Computed values

Formula, Symmetry, Functional, Net moment [μB per atom]
Nb3O7F, Pmmn, HSE06 hybrid DFT, 0.00